ScBiSe3 (space group P2_1/m), (010) surface plane, film 5.9 angstroms in thickness by HSE06 -> ⟨dNN⟩ 2.602 Å, film thickness (nucleus to nucleus) 4.547 Å, smallest interatomic separation 2.505 Å
Ta3Cu2 (space group I4/mmm), neutral Cu vacancy, 25-atom cell, Cu-rich by r2SCAN -> ΔEf 1.6 eV